Simulation summary

Within r2SCAN meta-GGA, trigonal K8Zr18N27 in No. 164 is found to have a net magnetization of 0.0 μB per atom.